Calculated properties

When tetragonal Ba₄P₂Se (I4₁/amd) is calculated with DFT-HSE06, the theoretical band gap is 1.39 eV.
We ran r2SCAN+rVV10 on LiTlAl2Br8 (P-3) and found that its field gradient Vzz (Li) is 0.00 ×10²¹ V/m², its field gradient Vzz (Tl) is -0.74 ×10²¹ V/m², its field gradient's asymmetry (Tl) is 0.00, its field gradient Vzz (Al) is -0.11 ×10²¹ V/m², its field gradient's asymmetry (Al) is 0.00 and its quadrupole coupling size (Al) is 0.389 MHz.
When orthorhombic FeYBa₂O₅ (Cmc2₁) is calculated with r2SCAN+U, the elastic constant (C44) is 41.6 GPa, the elastic constant (C55) is 34.6 GPa and the elastic constant (C66) is 51.0 GPa.
We ran DFT-r2SCAN on monoclinic PdIr₃La₆ (P2₁/m) and found that its resistivity times mean free path along worst axis is 39.9 ×10⁻¹⁶ Ω m².